DFT results

DFT-r2SCAN run on MnPd7Bi2As2 (I4/mmm, #139) finished: E_form = -0.33 eV per atom
r²SCAN+rVV10 run on IrBr3 (P-31m, #162) finished: E_form = -0.38 eV per atom [experimental value: IrBr3 (C2/m): formation enthalpy = -33.1 kcal/mol, or -0.359 eV/atom (298 K)]
r²SCAN+rVV10 run on C10H13NO3 (P-1, #2) finished: E_form = -0.30 eV per atom
r²SCAN+rVV10 run on CdBiSb (P3m1, #156) finished: E_form = 0.07 eV per atom
r²SCAN+rVV10 run on Cs2Li2ThSe4 (C2/m, #12) finished: E_form = -1.73 eV per atom
DFT-r2SCAN run on MgCo5Al4 (P4/mmm, #123) finished: E_form = -0.36 eV per atom
DFT-r2SCAN run on La3RuPd2 (P4/mmm, #123) finished: E_form = -0.58 eV per atom
DFT-r2SCAN run on Sr2Cu4BiAs3 (P-4m2) finished: E_form = -0.52 eV per atom
DFT-r2SCAN run on Ni4CuZn2 (Immm) finished: E_form = -0.03 eV per atom
DFT-r2SCAN run on K5CmO5 (C2/m, #12) finished: E_form = -1.79 eV per atom
r²SCAN+U run on TlBaCeBr6 (P-31c) finished: E_form = -2.02 eV per atom
DFT-r2SCAN run on Ca2MnRh4Sb3 (P-4m2, #115) finished: E_form = -0.74 eV per atom
DFT-r2SCAN run on LaCu2Al (P6_3/mmc, #194) finished: E_form = -0.34 eV per atom
r²SCAN+rVV10 run on Ba3Ag2 (I4/mmm, #139) finished: E_form = -0.18 eV per atom
r²SCAN+rVV10 run on NaTlBeF4 (P2_1/m, #11) finished: E_form = -2.95 eV per atom
r²SCAN+rVV10 run on CsCl5 (C2/m, #12) finished: E_form = -0.97 eV per atom
DFT-r2SCAN run on Hf4VSn (C2/c, #15) finished: E_form = -0.09 eV per atom
r²SCAN+U run on Ba2CoRuO6 (I4/mmm) finished: E_form = -2.10 eV per atom
DFT-r2SCAN run on Rb5Np2F12 (C2/m, #12) finished: E_form = -3.50 eV per atom
DFT-r2SCAN run on LaAu3Ga2 (C2/m, #12) finished: E_form = -0.60 eV per atom
DFT-r2SCAN run on LaAg(SO4)2 (P-3m1) finished: E_form = -1.91 eV per atom
DFT-r2SCAN run on Sc5Zr3 (Pmm2) finished: E_form = 0.01 eV per atom
r²SCAN+rVV10 run on Rb2UO2S2 (C2/m, #12) finished: E_form = -2.31 eV per atom
DFT-r2SCAN run on BaZnIn (C2/m, #12) finished: E_form = -0.41 eV per atom
DFT-r2SCAN run on Sc3Cu8Zn (R3m, #160) finished: E_form = -0.22 eV per atom
DFT-r2SCAN run on Sc2ZrRh5Si2 (P4/mbm, #127) finished: E_form = -1.05 eV per atom
DFT-r2SCAN run on Au2InTe (P4/mmm, #123) finished: E_form = -0.11 eV per atom
DFT-r2SCAN run on CrPt8Cu2 (C2/m) finished: E_form = -0.18 eV per atom
DFT-r2SCAN run on Pd3Pt4In (I4/mmm, #139) finished: E_form = -0.25 eV per atom
DFT-r2SCAN run on Y2B4C (Immm, #71) finished: E_form = -0.65 eV per atom
r²SCAN+rVV10 run on LaPtSb (P6_3/mmc, #194) finished: E_form = -1.32 eV per atom
r²SCAN+rVV10 run on CsCdCmSe3 (Cmcm) finished: E_form = -1.55 eV per atom